Calculated properties

According to HISS, C14H14N4O6 (P-1, no. 2) (+3% uniaxial strain along [100]) has a theoretical band gap of 4.31 eV.
According to HSE06, Ni2CoCuIn8 (P422) (on the lattice of Ni2AgCuIn8) has a mean density of states in a window of roughly ±0.4 eV centred on EF of 0.418 states/eV per atom.
At the PBEsol level, Au4Hg3 (Immm, no. 71) shows a mean atomic volume of 18.5 Å³/atom.
At the OFR2 level, Ca3Sn2O7 (I4/mmm, no. 139) shows a formation energy from the elements of -2.33 eV atom⁻¹.